Crystal; Space group; Case; Method; Remark; Result
ST12 germanium; -; Au at a substitutional site (site 1 of 2), 1-in-48 replacement; AM05; doubtful: it includes the strain energy of another functional's geometry; substitutional energy 1.1 eV
monoclinic Y2TaNbN4O2; Pm; -; PBEsol; -; "mean high-frequency relative permittivity 7.795; mean long-wavelength refractive index 2.792"